Computed values

HSE06 hybrid DFT predicts that triclinic C4H7N5O (space group P-1, no. 2) has a computed min. direct gap of 4.18 eV and a computed energy gap including spin-orbit interaction of 3.85 eV.

HSE06 hybrid DFT predicts that tetragonal KCmS4 (space group P4/nbm, no. 125) has a computed min. direct gap of 2.74 eV and a computed energy gap including spin-orbit interaction of 2.05 eV.